Simulation summary

## In8As7NS32 (No. 82)
HSEsol results
volume: 24.7 Å³ per atom

## ErAsSe (Pnma)
vdW-DF3-opt2 results
volume: 21.4 Å³ per atom